Computed values

clean Ru(0001) vs. amorphous SiO2 with 4.1 OH/nm², initial uptake of tricarbonyl(trimethylenemethane)ruthenium after the inhibitor iodoethane (100 Pa; a layer with a one-molecule gap in each cell wherever it stays), precursor partial pressure 10 Pa / transition-state theory on rev-vdW-DF2//r²SCAN+rVV10 (no better than guessing on published processes) (remark: this method missed its lab check on sticking probabilities; first steps on ideal surfaces, not a film's selectivity; one patch of a glass that a learned potential made; the reference surface relaxed to a lower form; the slab has a lower form; this approach missed its lab check on selectivity; uptake on Ru(0001) may be too high) / log10 of the uptake rate ratio of Ru(0001) to SiO2 at 150 °C: 8.7